First-principles data

Within r2SCAN+D3(BJ), LaAsO3 in R3m (remark: doubtful: it relaxed to a cell whose proportions differ from the given one's by over 8%) is found to have a lowest zone-center optical phonon frequency (negative if imaginary) of 120.8 cm^-1, an average electronic part of the relative permittivity of 3.337, a static refractive index n(0) averaged over directions of 1.827 and a double refraction (n_e − n_o) of -0.083.

Within SevenNet-0 (machine-learned potential), V4Pt3Co in P4/mmm is found to have a lowest zone-center optical phonon frequency (negative if imaginary) of 11.09 cm^-1.

Within SevenNet-0 (machine-learned potential), Mn2CoN in P-6m2 is found to have a lowest zone-center optical phonon frequency (negative if imaginary) of 86.33 cm^-1.

Pt5Ni3 in R-3m was studied in SevenNet-0 (machine-learned potential), where its lowest zone-center optical phonon frequency (negative if imaginary) equals 22.18 cm^-1.

Within MACE-MPA-0 (machine-learned potential), SrCaNb2O6 in I-42m is found to have a lowest zone-center optical phonon frequency (negative if imaginary) of -107.7 cm^-1.

Within PBEsol, ScPtCu2 in P4/mmm is found to have a lowest zone-center optical phonon frequency (negative if imaginary) of 127.8 cm^-1.

Within MACE-MPA-0 (machine-learned potential), MnGe3S4 in Pmmm (remark: not the ground state) is found to have a lowest zone-center optical phonon frequency (negative if imaginary) of -92.76 cm^-1.

L10 FePd was studied in PBEsol, where its lowest zone-center optical phonon frequency (negative if imaginary) equals 175.6 cm^-1.

RbLiCdSe2 in I-4m2 was studied in LDA, where its lowest zone-center optical phonon frequency (negative if imaginary) equals 58.40 cm^-1.

MoAlF6 in Fm-3m was studied in MACE-MPA-0 (machine-learned potential), where its lowest zone-center optical phonon frequency (negative if imaginary) equals -72.25 cm^-1.

Cd2Nb2O7 in C2/m was studied in MACE-MPA-0 (machine-learned potential), where its lowest zone-center optical phonon frequency (negative if imaginary) equals 52.85 cm^-1.

RuPt2AgAl4 in R-3m was studied in MACE-MPA-0 (machine-learned potential), where its lowest zone-center optical phonon frequency (negative if imaginary) equals 62.17 cm^-1.